## amorphous InGaZnO4 of low density (5.53 g/cm³), Zn atom (bonded to 4 O at 1.96 to 2.06 Å), defect-free, quenched sample 2
HSE06 on r2SCAN geometries results
remark: such values missed their lab check; a learned potential made the glass; the sign means little, as η is near 1
⁶⁷Zn quadrupole coupling constant (C_Q): -11.0 MHz

## amorphous In-Ga-Zn oxide (In:Ga:Zn = 2:1:1), Zn atom (bonded to 4 O at 1.91 to 2.01 Å), defect-free, quenched sample 1
HSE06 on r2SCAN geometries results
remark: such values missed their lab check; a learned potential made the glass; the sign means little, as η is near 1
⁶⁷Zn quadrupole coupling constant (C_Q): -8.7 MHz